{"formula": "α-cristobalite SiO2(101) with 4.9 single silanols per nm²", "case": "C atom (in a molecule with no bond to the surface; bonded to 2 H, C and Ru) of intact adsorbed RuCpEt(CO)2, coverage 0.61 per nm²", "xc": "HSE06 ΔSCF on r2SCAN+rVV10 geometries", "remark": "its lab check passed, but had no case like this", "E_B(C 1s) (adsorbate-free surface E_vac = 0, calibrated to one experimental line) [eV]": 289.66}
{"formula": "fluorinated (-111) surface of monoclinic HfO2 with 18.3 F atoms per nm²", "case": "C atom (bonded to 2 C and 2 Co) of intact adsorbed dicobalt hexacarbonyl tert-butylacetylene, adsorbed at an areal density of 0.76/nm²", "xc": "r2SCAN ΔSCF on r2SCAN+rVV10 geometries", "remark": "its lab check passed, but had no case like this; the surface is metastable, as it has a lower form; a bond of the surface opens; less sure, as electrons probably drifted into a level that the hole pulls down", "E_B(C 1s) (adsorbate-free surface E_vac = 0, calibrated to one experimental line) [eV]": 290.47}
{"formula": "hydroxylated α-Al2O3(0001), with 15.3 bridging OH per nm²", "case": "C atom (in a molecule with no bond to the surface; bonded to 3 C and Ru; one of 2 alike) of intact adsorbed tricarbonyl(2,3-dimethylbutadiene)ruthenium, coverage 0.73 per nm²", "xc": "r2SCAN ΔSCF on r2SCAN+rVV10 geometries", "remark": "its lab check passed, but had no case like this", "E_B(C 1s) (adsorbate-free surface E_vac = 0, calibrated to one experimental line) [eV]": 289.68}
{"formula": "bare W(110)", "case": "C atom (bonded to O and W, and to 3 W of the surface; C-O 1.38 Å, C-W 2.59 Å, C-surface W 2.02 to 2.29 Å; one of 2 alike) of intact adsorbed W(CO)6, coverage 0.88 per nm²", "xc": "PBEsol ΔSCF on r2SCAN+rVV10 geometries", "remark": "its lab check passed, but had no case like this; partly dissociated, with a bond stretched by over 18%; at best metastable, as a reacted form is lower", "C 1s BE (vs. E_F, one-point calibration to experiment) [eV]": 284.60}
{"formula": "β-Si3N4(0001) with 6.0 F and 6.0 NH per nm²", "case": "C atom (bonded to 3 H and C; one of 2 alike) of intact adsorbed AlMe2(OiPr), coverage 0.67 per nm²", "xc": "r2SCAN ΔSCF on r2SCAN+rVV10 geometries", "remark": "its lab check passed, but had no case like this; at best metastable, as a reacted form is lower", "E_B(C 1s) (adsorbate-free surface E_vac = 0, calibrated to one experimental line) [eV]": 289.51}
{"formula": "Ir(111)-(2×2)-O (θ = 1/4, fcc sites)", "case": "C atom (bonded to H, 2 C and Ir; C-C 1.45 to 1.53 Å, C-Ir 2.17 Å) of intact adsorbed (1,3-cyclohexadiene)(methylcyclopentadienyl)iridium, adsorbed at an areal density of 0.98/nm²", "xc": "r2SCAN ΔSCF on r2SCAN+rVV10 geometries", "remark": "its lab check passed, but had no case like this; partly dissociated, with a bond stretched by over 18%; a bond of the surface opens", "C 1s BE (vs. E_F, one-point calibration to experiment) [eV]": 283.40}